Computed values

Task: estimate the r2SCAN+rVV10 with HSE06 band edges result for an InBr (111) (Cmcm)/CuGaS2 (110) (I-42d) junction.
Answer: valence band offset Ev(InBr) − Ev(CuGaS2) 0.476 eV and conduction band offset Ec(InBr) − Ec(CuGaS2) -0.402 eV

Q: What does r²SCAN give for bcc lithium metal?
A: The heat of formation is 0.00 eV atom⁻¹.

Task: estimate the r2SCAN+rVV10 result for Fm-3m Al(100) on P212121 BaSiO3(001) (remark: this method failed a lab check: work of separation).
Answer: work of separation (WoS) 0.906 J/m2

Task: estimate the r2SCAN+rVV10 with HSE06 band edges result for a WS2/In2Se3-tet heterobilayer.
Answer: conduction band offset Ec(WS2) − Ec(In2Se3-tet) 0.169 eV

Task: estimate the r2SCAN+rVV10 result for TiAl3 (001) (I4/mmm) on TaN (100) (Fm-3m).
Answer: work of separation (WoS) 3.04 J/m2, minimum distance across the interface d_min 2.00 Å and ΔΦ (TiAl3 relative to TaN) 1.18 eV

Q: What does r2SCAN+rVV10 give for R-3m Ti5Al2C3(0001) on R-3m Sb2Te3(0001) (remark: this method failed a lab check: work of separation)?
A: The work of separation (WoS) is 2.03 J/m2.

Q: What does r2SCAN+rVV10 give for Ag (100) (Fm-3m) on IrGe (001) (Pnma)?
A: The work of separation (WoS) is 2.16 J/m2, the minimum distance across the interface d_min is 2.52 Å and the ΔΦ (Ag relative to IrGe) is -0.434 eV.

Task: estimate the r2SCAN+rVV10 with HSE06 band edges result for the monolayer TiS3/Os (0001) interface (remark: the sheet didn't stay whole; this method failed a lab check: a barrier's change between two contacts, against spectra).
Answer: barrier height ΦBn 0.0763 eV and barrier height ΦBp 1.04 eV

Task: estimate the r2SCAN+rVV10 result for the Ir (111)/brookite-structured TiO2 (110) interface (remark: this method failed a lab check: a work of adhesion's change between two substrates).
Answer: interfacial cleavage energy 0.910 J/m2, metal–substrate work of adhesion Wa (not exceeding 2σ_metal) 0.906 J/m2 and equilibrium wetting angle θeq 133 °

Task: estimate the r2SCAN+rVV10 result for Sb2Se3 (100) (Pnma) on LaRhO3 (001) (Pnma).
Answer: work of separation (WoS) 0.917 J/m2, minimum distance across the interface d_min 2.18 Å and interfacial dipole 0.195 eV

Q: What does r2SCAN+rVV10 give for Fm-3m CoSi2(111) on Cm ScAl3N4(010) [wurtzite (11-20)] (remark: this method failed a lab check: work of separation)?
A: The work of separation (WoS) is 1.93 J/m2.

Task: estimate the a dielectric-dependent hybrid + spin-orbit coupling result for the SrSnO3/PbHfxTi1−xO3 (x = 0.75) heterojunction on KNbO3(001) (remark: this method failed a lab check: barrier for electrons).
Answer: conduction band offset Ec(PbHf0.75Ti0.25O3) − Ec(SrSnO3) 0.108 eV

Task: estimate the r2SCAN+rVV10 result for MoN (10-10) (P6_3mc) on ZrO2 (001) (P4_2/nmc) (remark: this method failed a lab check: work of separation).
Answer: work of separation (WoS) 2.52 J/m2

Task: estimate the r2SCAN+rVV10 result for VH2 (111) (Fm-3m) on Ti2O3 (0001) (R-3c).
Answer: work of separation (WoS) 1.82 J/m2, minimum distance across the interface d_min 2.18 Å and ΔΦ (VH2 relative to Ti2O3) 1.04 eV

Q: What does r2SCAN+rVV10 give for the Cu (001)/PbF2 (110) interface?
A: The equilibrium interfacial distance d0 is 2.30 Å.

Task: estimate the r2SCAN+rVV10 result for Im-3m Nb(100) on P63/mmc Hf2S(10-12).
Answer: work of separation (WoS) 4.21 J/m2, minimum distance across the interface d_min 2.71 Å and ΔΦ (Nb relative to Hf2S) -0.363 eV